Computed values

tetragonal BaO2 (I4/mmm) | derived from r²SCAN and from diffusion Monte Carlo on cohesion (with LDA's fixed nodes) | cohesive energy density (CED) from diffusion quantum Monte Carlo 0.272 eV/Å³
Al9Si2O16(BO3) (Cm) | derived from r²SCAN and from diffusion Monte Carlo on cohesion (with LDA's fixed nodes) | cohesive energy density (CED) from diffusion quantum Monte Carlo 0.614 eV/Å³
hibonite (CaAl$_{12}$O$_{19}$) | derived from r²SCAN and from diffusion Monte Carlo on cohesion (with LDA's fixed nodes) | cohesive energy density (CED) from diffusion quantum Monte Carlo 0.703 eV/Å³
Al4 O8 Si1 (C2/m) | derived from r²SCAN and from diffusion Monte Carlo on cohesion (with LDA's fixed nodes) | cohesive energy density (CED) from diffusion quantum Monte Carlo 0.675 eV/Å³
TTCP (Ca$_4$O(PO$_4$)$_2$) | derived from r²SCAN and from diffusion Monte Carlo on cohesion (with LDA's fixed nodes) | cohesive energy density (CED) from diffusion quantum Monte Carlo 0.436 eV/Å³
Mg3 O6 Te1 (R$\bar{3}$) | derived from r²SCAN and from diffusion Monte Carlo on cohesion (with LDA's fixed nodes) | cohesive energy density (CED) from diffusion quantum Monte Carlo 0.417 eV/Å³
Mg1 O6 Sb2 (P4$_2$/mnm) | derived from r²SCAN and from diffusion Monte Carlo on cohesion (with LDA's fixed nodes) | cohesive energy density (CED) from diffusion quantum Monte Carlo 0.418 eV/Å³
8H-SiC | derived from r²SCAN and from diffusion Monte Carlo on cohesion (with LDA's fixed nodes) | cohesive energy density (CED) from diffusion quantum Monte Carlo 0.629 eV/Å³